DFT results

DFT (r2SCAN) predicts that Cs₂TlAl₃F₁₂ [R3̄m, #166] has a r2SCAN gap without SOC of 6.22 eV.

DFT (r2SCAN) gives LiTl(IO₃)₄ [P1̄, #2] a r2SCAN gap without SOC of 2.82 eV.

DFT (r2SCAN) predicts that Rb₆H₂ICl₃ [C2/m, #12] has a r2SCAN gap without SOC of 3.85 eV.

DFT (r2SCAN) gives Ba₂SiTe₂Se₂ [P2₁/m, #11] a r2SCAN gap without SOC of 1.92 eV.